When a Ga atom (bonded to 4 O; 3.09 Å from the defect) at an O vacancy (charge +2; the missing O was bonded to 3 Ga; nearest metals Ga at 2.3 Å, Ga at 2.3 Å, Ga at 2.5 Å, Ga at 3.1 Å and Ga at 3.1 Å) in glassy Ga2O3 is calculated with HSE06 on r²SCAN geometries (remark: such values missed their lab check; a learned potential made the glass), the quadrupole coupling C_Q of ⁷¹Ga is 13.5 MHz. We ran DFT (PBEsol) on Ga at the Σ7 (21-30)[0001] symmetric tilt grain boundary in hcp Ru (one solute atom per 0.61 nm²) (remark: only its sign in r2SCAN was checked against measurements; the host has moments that may be an artifact) and found that its Rice-Wang change in the work of separation per solute atom (negative if embrittling) (solute left where the cleavage finds it) is -0.93 eV. When the aqueous equilibrium [Rh(H2O)6]³⁺ + C2H3N3 ⇌ [Rh(C2H3N3)(H2O)5]³⁺ + H2O (ligand, in any protonation state: 1,2,4-triazole) is calculated with ωB97M-V/SMD//B3LYP-D4 with 12 explicit outer waters plus a DLPNO-CCSD(T) correction found without them (remark: the same calculation in ωB97M-V/SMD missed its lab check; the method's mean absolute error on like measurements is 2.3 log units), the log10 of the binding constant at 25 °C is 11.2. We ran DFT-LDA on holmium-doped tetragonal ZrO2 (space group P42/nmc) with Ho on 6.25% of its cation sites and compensating vacancies on 1.56% of its O sites (cell and ions relaxed to zero stress, single Zr30Ho2O63 SQS cell) (remark: the same calculation in r2SCAN+rVV10 missed its lab check) and found that its mean static permittivity (at fixed strain) is 35.8, its lowest principal static permittivity (at fixed strain) is 23.4, its middle principal static permittivity (at fixed strain) is 40.4 and its highest principal static permittivity (at fixed strain) is 43.6. We ran HSE06 ΔSCF on r²SCAN+rVV10 geometries on a surface F atom (bonded to Hf; 0.5 Å below the adsorbate-free surface's top heavy atom) beside intact adsorbed SiH2(NHtBu)2 on fluorinated monoclinic HfO2(-111), with 18.3 F per nm² (coverage 0.76 per nm²) (remark: its lab check passed, but had no case like this; the surface is metastable, as it has a lower form; a bond of the surface opens) and found that its core-level F 1s binding energy (from the vacuum level of the adsorbate-free surface, calibrated to one measured line) is 691.16 eV. When lithium incorporated on the aluminum sublattice neighboring magnesium incorporated on the aluminum sublattice (Li_Al–Mg_Al) in 2H-AlN (charge 0, spin 3/2, about Cs symmetry, nucleus: Al with 4 N at 1.87 to 1.89 Å, 5.0 Å from the atom with the most spin, mean of 2 alike) is calculated with HSE06 hybrid DFT (remark: the isotropic part lacks core polarization), the isotropic ²⁷Al hyperfine coupling a is -9.25 MHz and the axial ²⁷Al hyperfine coupling b (A∥ = a + 2b) is 0.39 MHz. When the reaction Ni(EtCp)2(g) + 28 O3(g) → Ni(s) + 14 CO2(g) + 9 H2(g) + 28 O2(g) is calculated with ωB97M(2) with measured sublimation enthalpies (remark: the same calculation in ωB97M-V missed its lab check), the reaction enthalpy at 298 K is -109.34 eV. We ran HSE06 hybrid DFT on phosphorus incorporated on the nitrogen sublattice neighboring a gallium interstitial (P_N–Ga_i) in wurtzite GaN (overall spin moment 0 μB when the defect charge is +3, 1 μB when it is +2, metastable arrangement when it is +2) (remark: one charge is never the lowest (negative U)) and found that its mass-weighted displacement ΔQ between the charge states (+3/+2) is 1.93 amu^½ Å and its largest displacement of an atom between the charge states (+3/+2) is 0.17 Å. We ran HSE06 hybrid DFT on chlorine incorporated on the oxygen sublattice neighboring an oxygen vacancy defect (Cl_O–Vac_O) in baddeleyite (ZrO2) (q = +2, S = 1/2, 3-fold and 3-fold coordinated O sites with mean Zr–O distances of 2.09 and 2.09 Å, approximate C1 symmetry) and found that its net spin on all the Cl atoms is 0.08 electrons, its net spin on all the O atoms is 0.27 electrons and its net spin on all the Zr atoms is 0.65 electrons. We ran RPBE//r²SCAN+rVV10 on the reaction Ge-H* + ZrCl4 → Ge-Cl* + ZrHCl3 (ligand's swap with surface hydrogen) on dimerized Ge(100)-(2×1), θ(H) = 1 ML, one H on every dimer atom (slab model with a 1.28 nm² lateral cell) (remark: not checked against measurements) and found that its adsorption energy before reaction (negative if bound) is 0.51 eV, its reaction energy (from the separated reactants to the separated products) is 1.31 eV, its reaction energy (from the separated reactants to the adsorbed products, before desorption) is 1.42 eV and its desorption energy of the gaseous product is -0.11 eV. We ran DD-PBE0 on HSE06 geometries on palladium incorporated on the silicon sublattice (Pd_Si) in β-Si3N4 (P63/m, hexagonal) (charge +1, spin 1/2, about Cs symmetry, nucleus: N with 3 Si at 1.71 to 1.73 Å, 4.39 Å from the atom with the most spin) and found that its isotropic ¹⁴N hyperfine coupling a is 4.57 MHz, its axial ¹⁴N hyperfine coupling b (A∥ = a + 2b) is 1.81 MHz, its quadrupole coupling eQVzz/h of ¹⁴N is -2.01 MHz and its net spin on the atom (in its Voronoi cell) is 0.032 electrons. When the reaction SiHCl3* → SiCl3* + H* on Ni-terminated δ-Ni2Si(100) (axes b < a < c) precovered with 5.7 CO per nm² (1.05 nm² cell) is calculated with optB88-vdW//rev-vdW-DF2 (remark: the same calculation in rev-vdW-DF2 missed its lab check on clean surfaces' barriers; the layer rearranges into a higher form than its reference, and a lower one may exist; it may split as it lands), the activation barrier from the adsorbed reactant is 0.15 eV. We ran HSE06 hybrid DFT on N on O's site next to Zr on Al's site in alpha-Al2O3 (R-3c) (charge -1, spin 1/2, about C1 symmetry, nucleus: Zr with 1 N at 2.06 Å and 5 O at 2.07 to 2.22 Å, part of the defect and with the most spin) and found that its net spin on the atom (in its Voronoi cell) is 0.690 electrons, its net s spin on the atom (in its PAW sphere) is 0.058 electrons, its net p spin on the atom (in its PAW sphere) is -0.001 electrons, its net d spin on the atom (in its PAW sphere) is 0.540 electrons and its net f spin on the atom (in its PAW sphere) is 0.001 electrons. When the SiH2(SiH3)-H cluster (silicon model) with its Si-H bond oxidized by H2O2 and HCl in aqueous solution (3 additional explicit water molecules, 1 M preassociated etchant, single-step oxidation) is calculated with r²SCAN-D4/SMD//B3LYP-D4 (remark: this method missed its lab check; the change with temperature is unreliable), the log10 of the Eyring rate per bond in s⁻¹ (80 °C, 1 mol/L of preassociated etchant) is -1.5. We ran r²SCAN+rVV10 on the reaction Zn-O + H2 → Zn-H + H-O of one molecule with one Zn-O bond in Zn2SiO4 with an amorphous structure (typical Zn–O bond of 2.07 Å, with 5 O around the attacked Zn and 1 Si plus 3 Zn on the leaving O, at angles of 96°, 117° and 121° to the bond, reactant complex) (remark: a learned potential made the glass) and found that its distance from the attacked Zn to the leaving O is 2.18 Å, its distance from the attacked Zn to the molecule's attacking H is 2.27 Å, its distance from the molecule's attacking H to the transferred H is 0.76 Å and its distance from the leaving O to the transferred H is 2.05 Å. We ran r²SCAN+rVV10 on the reaction O(g) → O(surface) on initially bare CoSi2(111), ending in a Si-Co-Si trilayer, after adsorbing 12.8 O per nm² (1.10 nm² cell) (remark: not checked against measurements; a rebuilt layer, which a real surface needn't reach) and found that its mean reaction energy (from zero up to this coverage) is -6.97 eV. When the recoil ejection of GaBr from the surface of rearranged form of amorphous InGaZnO4 with OH, then modified (OH replaced by Br: 5.2 per nm²) (kick along the outward normal to the group GaBr as a whole with ligands that it shared with its neighbours, which has 4 Ga-O and 1 Br-In bonds to the surface and whose Ga lies 2.33 Å below the highest atom, 1.16 nm² cell at 0 K, one trajectory after a recoil of 16.91 eV, the departing fragment being the kicked atoms with any ligands that hung on them, less any that have broken away) is calculated with r²SCAN molecular dynamics (remark: a learned potential made the glass), the kinetic energy of the departing fragment along the normal (at 11.8 fs) is 14.85 eV, the kinetic energy of the departing fragment along the normal (at 23.8 fs) is 12.18 eV, the kinetic energy of the departing fragment along the normal (at 37.3 fs) is 10.06 eV, the kinetic energy of the departing fragment along the normal (at 50.8 fs) is 9.08 eV, the kinetic energy of the departing fragment along the normal (at 65.8 fs) is 9.27 eV and the kinetic energy of the departing fragment along the normal (at 80.8 fs) is 7.10 eV. We ran PBEsol + non-self-consistent spin-orbit coupling on rescaled r²SCAN geometries on a freestanding (112) thin film (t = 1.22 nm) of Pt2Si (I4/mmm, tetragonal) (6-atomic-layer film with current flowing along [11-1] at 300 K) (remark: not checked against measurements) and found that its ballistic conductance per width (Fermi level shifted by -0.2 eV) is 7.80 G₀/nm, its ballistic conductance per width (Fermi level shifted by -0.1 eV) is 7.77 G₀/nm, its ballistic conductance per width (Fermi level shifted by +0.1 eV) is 7.36 G₀/nm and its ballistic conductance per width (Fermi level shifted by +0.2 eV) is 8.85 G₀/nm. We ran PBEsol on r²SCAN geometries on rhenium diffusion by exchange with a vacancy in W2C (P-31m, trigonal) (substitutional on the W site, paired with V_W) (remark: not checked against measurements) and found that its solute-vacancy binding energy (positive if they attract) is 0.24 eV. We ran r2SCAN meta-GGA on an O atom (bonded to 3 Ga; 3.09 Å from the defect) at interstitial H (charge +1; as a hydroxyl; nearest metals Ga at 2.5 Å, Ga at 2.5 Å, Zn at 2.9 Å, In at 3.0 Å and In at 3.9 Å) in a-In–Ga–Zn–O with cation ratio In:Ga:Zn = 1:2:1 (remark: not checked against measurements; a learned potential made the glass; without the cell's charged background, about 0.2 eV higher per unit of positive charge; with the core hole its sign may differ) and found that its initial-state O 1s binding-energy shift (relative to its element's mean in the defect-free film) is 0.35 eV and its initial-state O 1s binding-energy shift (relative to the same atom without the defect) is -0.08 eV. We ran r2SCAN meta-GGA on the recoil ejection of O from the surface of initially clean W(110) surface with O at a coverage of 21.2 × 10¹⁴ cm⁻² (0.85 nm² slab at 0 K, outermost O launched along the outward normal, 1 bond to substrate W) and found that its length of its O-W bond to the surface (before the kick) is 1.70 Å, its Bader charge of the kicked O (before the kick) is -0.72 e and its mean Bader charge of the W bonded to it (before the kick) is 2.57 e. When the reaction Ti* + 4 F* + 3 Ga(NMe2)3(g) → Ti vacancy + TiF(NMe2)3(g) + 3 GaF(NMe2)2(g) at a top Ti atom (originally bonded to 4 O and 2 F) on anatase TiO2(101) after fluorination to 10.3 F nm⁻² (periodic surface cell, 1.16 nm² in area) is calculated with ωB97M-V//r²SCAN+rVV10 (remark: r2SCAN+rVV10 missed its lab check on which materials etch), the overall reaction energy per atom removed is 4.34 eV. When an ordered monolayer of the thiol C18H38S (R-SH → RS* + ½ H2, R = octadecyl) on bare WC(0001), ending in W (3.9 molecules per nm², 2 per cell) is calculated with optB88-vdW on rev-vdW-DF2 geometries (remark: this kind of calculation missed its lab check; such changes were mostly too negative; noisy by about 0.05 eV), the change in work function on coating is -2.13 eV. When gaseous BH2(OH) (name: hydroxyborane) is calculated with G0W0@ωB97X-D3(BJ)//ωB97X-D3(BJ) (remark: not checked against measurements), the binding energy of occupied level 6 (counted from the highest, with levels of like energy grouped) is 32.7 eV. We ran r2SCAN meta-GGA on an additional nickel atom in the amorphous SnO2 matrix (q = +3, average of the lowest-energy sites of the cells) (remark: a learned potential made the glass) and found that its Bader charge of Ni is 1.44 e and its net spin moment is 1 μB. We ran rev-vdW-DF2 on Al(N(CH3)2)Cl2 adsorbed on Al/Ru-terminated RuAl(110) (remark: this method missed its lab check) and found that its adsorption energy (negative if bound) is -2.65 eV and its formation energy (against Al(s), CH4(g), NH3(g), HCl(g) and H2(g)) is -3.19 eV. When Pt on Ti's site in tetragonal SrTiO3 (I4/mcm) (charge +1, spin 1/2, about C1 symmetry, nucleus: Pt with 6 O at 1.93 to 1.99 Å, part of the defect and with the most spin) is calculated with HSE06 hybrid DFT (remark: transition-metal guests' couplings missed their lab check; some of the distortion may be the host's own; the orbital term is left out, and may be large), the axial ¹⁹⁵Pt hyperfine coupling b (A∥ = a + 2b) is -216 MHz. When HCHO adsorbed on the Rh(111) surface with 1.9 preadsorbed Cp ligands per nm² (slab area 1.57 × 10⁻¹⁴ cm² per cell) is calculated with r²SCAN+rVV10//rev-vdW-DF2 (remark: the same calculation in rev-vdW-DF2 missed its lab check on clean surfaces; the slab's lower magnetic state isn't used), the adsorption energy (negative if bound) is -1.39 eV. When Ni(iPr-dad)2 adsorbed on Ni/Si-terminated NiSi(111) precovered with 2.6 Si per nm² (1.54 nm² cell, iPr-dad: 1,4-diisopropyl-1,4-diazabutadiene) is calculated with RPBE//rev-vdW-DF2 (remark: the same calculation in rev-vdW-DF2 missed its lab check on clean surfaces), the adsorption energy (negative if bound) is 0.58 eV. When AbC AcB-stacked PtSSe on PtS2, with PtSSe ordered S-Pt-Se from the bottom (stacking listed bottom to top, anions in uppercase, layers strained to a common in-plane lattice constant) is calculated with r²SCAN+rVV10 (remark: not checked against measurements), the interlayer spacing between the facing atomic planes is 2.868 Å, the electrostatic potential step (vacuum above minus below) is 806.5 mV, the interlayer shear mode of rigid layers is 19.0 cm-1, the interlayer breathing mode of rigid layers is 28.7 cm-1 and the electron transfer from the lower layer to the upper is -2.78 ×10¹² cm⁻². We ran HSE06 ΔSCF on r²SCAN geometries on a Ga atom (with a share of the trapped electrons; neighbours O at 1.90, 1.95 and 1.97 Å; nearest metal Ga at 2.46 Å; 1.67 Å from the defect) at an O vacancy (charge 0; the missing O was bonded to 3 Ga; nearest metals Ga at 1.4 Å, Ga at 1.7 Å, Ga at 2.0 Å, Ga at 3.3 Å and Ga at 3.7 Å) in a-In–Ga–Zn–O with cation ratio In:Ga:Zn = 1:4:1 (remark: not checked against measurements; a learned potential made the glass; includes a lasting rearrangement of the glass) and found that its core-level Ga 2p binding-energy shift (relative to its element's mean in the defect-free film) is 0.12 eV. We ran HSE06 hybrid DFT on hafnium incorporated on the silicon sublattice neighboring the copper interstitial (Hf_Si–Cu_i) in low quartz (SiO2) (charge 0, spin 1/2, about C1 symmetry, nucleus: Cu with 2 O at 2.14 to 2.17 Å and 1 Hf at 2.61 Å, part of the defect and with the most spin) (remark: not checked against measurements; this charge is never the stable one) and found that its quadrupole coupling eQVzz/h of ⁶³Cu is 18.4 MHz and its field-gradient asymmetry η is 0.79.